{"compound": "amorphous Al2O3 surface with an OH density of 7.2 nm⁻²", "system": "reaction Mo(CO)6 → Mo(CO)5* + CO at a full inhibitor layer of (dimethylamino)trimethylsilane (bound by SiMe3(NMe2) + H* → SiC3H9* + C2H7N; 2.7 per nm²), lateral cell area 1.11 nm², under 10 Pa of gas", "method": "transition-state theory on ωB97M-V//r²SCAN+rVV10", "remark": "not checked against measurements; from a constrained structure, not a true saddle; one patch of a glass that a learned potential made; the separated products may be too high; the slab has a lower form; with estimated vibrations", "log10 of the net rate per site in s⁻¹, ignoring competing reactions (150 °C)": -16.0, "log10 of the net rate per site in s⁻¹, ignoring competing reactions (250 °C)": -13.0, "log10 of the net rate per site in s⁻¹, ignoring competing reactions (350 °C)": -11.0}
{"compound": "amorphous Ta2O5 with 4.7 OH per nm²", "system": "reaction O-H* + Ru(EtCp)2 → O-Ru(EtCp)* + EtCpH (Ru(EtCp)2 = bis(ethylcyclopentadienyl)ruthenium) at a full inhibitor layer of butylphosphonic acid (bound by BuPO3H2 + OH* → PC4H10O3* + H2O; 4.7 per nm²), less one molecule per cell,, 1.27 nm² cell", "method": "HSE06-D3(BJ)//r²SCAN+rVV10", "remark": "not checked against measurements; from a constrained structure, not a true saddle; one patch of a glass that a learned potential made; the reference layer relaxed to a lower form; the slab has a lower form", "transition-state energy (relative to the separated reactants) [eV]": 2.45, "activation barrier (from the adsorbed state) [eV]": 3.24, "shift of the transition-state energy by the inhibitor (inhibited less uninhibited surface, each at its best site) [eV]": 2.36}
{"compound": "a single Ru adatom at an A step (with a square microfacet), with Ta in every third site of its edge, of Ru(0001)", "method": "transition-state theory on RPBE with PBEsol's prefactor", "remark": "the same calculation in r2SCAN+rVV10 missed its lab check on barriers; the added element's arrangement is assumed; the prefactor is assumed, and may be tenfold off", "rate per path of descending the step by exchange (25 °C) [s⁻¹]": 1300, "rate per path of descending the step by exchange (100 °C) [s⁻¹]": 99000, "rate per path of descending the step by exchange (250 °C) [s⁻¹]": 1.4e+07, "rate per path of descending the step by exchange (400 °C) [s⁻¹]": 2.3e+08}
{"compound": "the gas-phase protolysis SiHCl3 + H2O2 → SiCl3OOH + H2", "method": "PW6B95-D3(BJ)//ωB97X-D3(BJ)", "reaction enthalpy at 298 K [kJ/mol]": -79.3}
{"compound": "vacuum-separated ZrO2 (001) slab containing 4 cation layers and constructed from the monoclinic structure (space group P21/c)", "system": "adsorbate-free", "method": "HSE06 on r²SCAN+rVV10 geometries", "remark": "this method missed its lab check; the k-mesh can miss a band edge", "ionisation energy (from the bulk band edge, mean of both faces) [eV]": 8.36}
{"compound": "the aqueous cleavage of the Si-O bond of SiF3-OSiH3 (a cluster model of SiO2) by OH⁻", "system": "3 further explicit waters, etchant at 1 mol/L, associative path", "method": "PBE0-D3(BJ)/SMD//B3LYP-D4", "remark": "this method missed its lab check", "Gibbs energy of the fourth transition state relative to the separated reactants (Si-O breaks, 25 °C) [kJ/mol]": -16.7, "Gibbs energy of the product complex relative to the separated reactants (25 °C) [kJ/mol]": -60.7}
{"compound": "β-Ga2O3 (C2/m) with substitutional F_O at a concentration of 1.6×10²¹ cm⁻³ (2.78% of O sites)", "system": "r2SCAN cell dimensions of the dopant-free crystal, periodic neutral dopants, site 3-fold coordinated by Ga (1 of these tetrahedral), local point group m, spin-orbit effects excluded", "method": "TASK on r²SCAN geometries", "remark": "not checked against measurements; another form is close in energy, and other methods may prefer it", "Fermi level above the conduction band edge (undoped host with as many electrons in jellium) [eV]": 1.288}
{"compound": "anatase-phase TiO2 in which 2 Sc and 2 Ta replace Ti atoms in a cell of 8 formula units", "system": "lowest-energy configuration in the search, zero-stress geometry, symmetry P-1, a ≤ b along the parent anatase axes, single-domain crystal at constant strain, 0 K", "method": "r²SCAN+rVV10 with PBEsol's Born charges and ε∞", "remark": "this method missed its lab check", "mean static permittivity": 41.4, "static permittivity along a": 50.5, "static permittivity along b": 54.4, "static permittivity along c": 19.3}
{"compound": "amorphous Si2N2O with surface coverages of 1.7 nm⁻² for NH2, 3.4 nm⁻² for OH and 3.4 nm⁻² for NH", "system": "reaction Ru(tmm)(CO)3 → Ru(tmm)(CO)2* + CO (Ru(tmm)(CO)3 = tricarbonyl(trimethylenemethane)ruthenium), lateral cell area 1.18 nm², under 10 Pa of gas", "method": "transition-state theory on optB88-vdW//r²SCAN+rVV10", "remark": "not checked against measurements; its edge-sharing tetrahedra may be unusually reactive; one patch of a glass that a learned potential made; the slab has a lower form; with estimated vibrations", "Arrhenius activation energy of desorption of the gaseous product (250 °C) [eV]": 0.24, "log10 of the rate constant of desorption of the gaseous product in s⁻¹ (250 °C)": 11.1}
{"compound": "a-In–Ga–Zn–O with cation ratio In:Ga:Zn = 3:1:1", "system": "O atom (bonded to 2 In and 1 Ga; 2.47 Å from the defect) at interstitial H (charge +1; as a hydroxyl; nearest metals Ga at 2.6 Å, In at 2.6 Å, In at 2.6 Å, In at 3.0 Å and Zn at 3.2 Å)", "method": "LAK on r²SCAN geometries", "remark": "such values missed their lab check; a learned potential made the glass", "quadrupole coupling C_Q of ¹⁷O [MHz]": 3.81}
{"compound": "wurtzite GaN containing 41.7 at.% gadolinium relative to total cations", "system": "0 GPa, one Ga28Gd20N48 quasirandom supercell, lowest of the unconstrained ferroelectric switching paths found, 48 formula units", "method": "r²SCAN", "remark": "not checked against measurements", "switching barrier [meV per formula unit]": 42.3}
{"compound": "D022-TiGa3", "space_group": "I4/mmm", "system": "r2SCAN structure", "method": "LAK + Boltzmann transport with a constant mean free path", "remark": "the same calculation in r2SCAN missed its lab check; a component's sign depends on the scattering that is assumed", "ordinary weak-field Hall coefficient at 295 K (negative if electron-like) (field along a) [×10⁻¹⁰ m³/C]": 2.04, "ordinary weak-field Hall coefficient at 295 K (negative if electron-like) (field along c) [×10⁻¹⁰ m³/C]": 2.58, "ordinary weak-field Hall coefficient at 295 K (negative if electron-like) (averaged over directions) [×10⁻¹⁰ m³/C]": 2.22}
{"compound": "homonuclear pair of neutral xenon atoms in isolation", "system": "lowest state found, E(AB) − E(A) − E(B)", "method": "scalar-relativistic Hartree-Fock", "remark": "the same calculation in r2SCAN missed its lab check on noble gases' repulsion below 80 eV", "interaction energy (3.75 Å apart) [eV]": 0.160, "interaction energy (4 Å apart) [eV]": 0.076}
{"compound": "gas-phase reaction Sr(C5Me5)2 → Sr(C5Me5) + C5Me5", "method": "r²SCAN-D4//PBE0-D3(BJ)", "remark": "not checked against measurements", "bond dissociation enthalpy at 298 K [kJ/mol]": 300.3}
{"compound": "reaction cyclo[C(CH2CH3)CH2CH2CHCH]* → EtCpH* + H* on Si-terminated IrSi(011) (axes b < a < c)", "system": "EtCpH: 1-ethylcyclopentadiene", "method": "harmonic transition-state theory on rev-vdW-DF2", "remark": "this method missed its lab check on barriers", "log10 of the forward rate constant in s⁻¹ (200 °C)": 3.2, "log10 of the forward rate constant in s⁻¹ (300 °C)": 4.9, "log10 of the forward rate constant in s⁻¹ (400 °C)": 6.2, "log10 of the backward rate constant in s⁻¹ (300 °C, per site at unit coverages)": 4.0}
{"compound": "wurtzite Al0.67Sc0.33N containing 8.33 at.% lanthanum relative to total cations", "system": "(0001) film, +2% biaxial strain, one Al28Sc16La4N48 SQS, single-domain", "method": "PBEsol", "remark": "the same calculation in r2SCAN+rVV10 missed its lab check", "piezoelectric constant d33,f of a clamped film (along its normal) [pm/V]": 19.77}
{"compound": "the gas-phase reaction SnEt3 → SnEt2 + Et", "method": "PBE0-D3(BJ)", "bond dissociation enthalpy at 298 K [kJ/mol]": 152.8, "reaction entropy at 298 K and 1 bar [J/(mol K)]": 181}
{"compound": "antipolar o-Hf0.5Zr0.5O2 (010) film (Pbca, freestanding, 6 cation layers thick)", "system": "Miller indices referred to a 10.0 × 5.2 × 5.1 Å cell, alternating Hf and Zr planes, clean surface", "method": "r²SCAN+rVV10", "remark": "not checked against measurements; the k-mesh can miss a band edge", "electron affinity (from the bulk band edge, face with the higher vacuum level) [eV]": 4.63, "electron affinity (from the bulk band edge, face with the lower vacuum level) [eV]": 3.73}
{"compound": "dissociative attachment process e + MnH(CO) → H⁻ + Mn(CO) in the gas phase", "method": "B2GP-PLYP-D3(BJ)//ωB97X-D3(BJ)", "remark": "not checked against measurements; spin-contaminated; a ligand is only loosely held, with no true bond", "thermochemical threshold energy at 0 K [eV]": 1.37}
{"compound": "Pt_3 on TiN(111) with the next N plane completely substituted by O", "system": "energetically best mounded or standing shape", "method": "r²SCAN+rVV10", "remark": "an idealized termination", "shortest Pt-Pt distance within the cluster [Å]": 2.41, "shortest distance to a surface O atom [Å]": 2.07, "net Bader charge on the cluster [e]": 0.34, "net Hirshfeld spin moment on the cluster [μB]": 0.0, "adhesion energy against the free cluster frozen in this shape (positive if bound) [eV]": 2.69}
{"compound": "Sn(SiCl3)Cl3 → Sn(SiCl3)Cl2 + Cl (gas phase)", "method": "PBE0-D3(BJ)//ωB97X-D3(BJ)", "remark": "not checked against measurements", "bond dissociation energy at 0 K [eV]": 3.56}
{"compound": "adsorbate-free Ta(110) surface", "system": "ordered monolayer of the thiol C10H5F17S (R-SH → RS* + ½ H2, R = 1H,1H,2H,2H-perfluorodecyl), packing density 3.72 molecules/nm², 2 per supercell", "method": "optB88-vdW on rev-vdW-DF2 geometries", "remark": "not checked against measurements; noisy by about 0.05 eV", "work function of the uncoated surface [eV]": 4.99}
{"compound": "the second transition state in the aqueous cleavage of the Si-N bond of Si(NH2)2F-NHSiH3 (a cluster model of silicon nitride) by OH⁻", "system": "2 further explicit waters, etchant at 1 mol/L, associative path; at this point: H transfer", "method": "B3LYP-D4/C-PCM", "Si-N distance (bond to the leaving group) [Å]": 1.945, "magnitude of the imaginary frequency [cm-1]": 840}
{"compound": "alpha-quartz silicon(IV) oxide", "space_group": "P3221", "system": "interstitial Cu atom adjacent to a N substitutional on O, charge +2, spin 1, about C1 symmetry, nucleus: N with 2 Si at 1.76 to 1.77 Å and 1 Cu at 1.85 Å, part of the defect and with the most spin", "method": "PBEsol on HSE06 geometries", "isotropic ¹⁴N hyperfine coupling a [MHz]": 14.0, "axial ¹⁴N hyperfine coupling b (A∥ = a + 2b) [MHz]": 13.4, "quadrupole coupling eQVzz/h of ¹⁴N [MHz]": 2.70, "net spin on the atom (in its Voronoi cell) [electrons]": 0.823}